Simulation summary

Within HSE06 on r2SCAN geometries, an In atom (neighbours O at 2.13, 2.15, 2.16, 2.18, 2.19 and 2.50 Å; nearest metal Zn at 2.98 Å; 4.76 Å from the defect) at an O vacancy (charge +1; the missing O was bonded to 1 In and 2 Zn; nearest metals Zn at 1.7 Å, In at 1.9 Å, Zn at 2.3 Å, In at 3.3 Å and Zn at 3.3 Å) in amorphous InGaZnO4 quenched at 270 K/ps (remark: a learned potential made the glass; it may ionize in a larger cell; this form is never the stable one in HSE06) is found to have a s-orbital spin population in the atom's PAW sphere of 0.004 electrons, a p spin population ρp inside the atom's PAW sphere of 0.002 electrons and an atomic d spin population ρd within the PAW radius of 0.001 electrons.

Within LAK on r2SCAN geometries, a Ga atom (neighbours O at 1.86, 1.88 and 1.89 Å; nearest metal Zn at 2.90 Å; 4.66 Å from the defect) with the most spin in its sphere at an O vacancy holding one H (charge 0; as H on metal; the missing O was bonded to 1 In and 3 Ga; nearest metals Ga at 1.8 Å, Ga at 2.0 Å, Ga at 2.4 Å, In at 2.5 Å and Ga at 3.3 Å) in In-Ga-Zn oxide (amorphous, 1:4:1 metal atomic ratio) (remark: a learned potential made the glass; this form is never the stable one in HSE06) is found to have a s-orbital spin population in the atom's PAW sphere of 0.125 electrons, a p spin population ρp inside the atom's PAW sphere of 0.112 electrons and an atomic d spin population ρd within the PAW radius of 0.004 electrons.

Within LAK on r2SCAN geometries, an O atom (neighbours Ga at 1.83 Å (which has 4 O), Ga at 1.85 Å (4 O), Ga at 1.99 Å (4 O); 2.99 Å from the defect) at an O vacancy holding one H (charge 0; as H on metal; the missing O was bonded to 3 Ga; nearest metals Ga at 1.9 Å, Ga at 2.0 Å, Ga at 2.4 Å, Ga at 3.4 Å and Ga at 3.6 Å) in amorphous Ga2O3 (remark: a learned potential made the glass; it may ionize in a larger cell; this form is never the stable one in HSE06) is found to have a s-orbital spin population in the atom's PAW sphere of 0.019 electrons and a p spin population ρp inside the atom's PAW sphere of 0.034 electrons.

Within LAK on r2SCAN geometries, a Zn atom (neighbours O at 1.90, 1.96 and 1.99 Å; nearest metal Zn at 2.79 Å; 1.69 Å from the defect) at an O vacancy (charge +1; the missing O was bonded to 1 In and 3 Zn; nearest metals Zn at 1.7 Å, In at 1.8 Å, Zn at 2.2 Å, Zn at 2.7 Å and In at 3.2 Å) in amorphous In-Zn oxide (In:Zn = 1:2) (remark: a learned potential made the glass; it may ionize in a larger cell; this form is never the stable one in HSE06) is found to have a s-orbital spin population in the atom's PAW sphere of 0.047 electrons, a p spin population ρp inside the atom's PAW sphere of 0.047 electrons and an atomic d spin population ρd within the PAW radius of 0.006 electrons.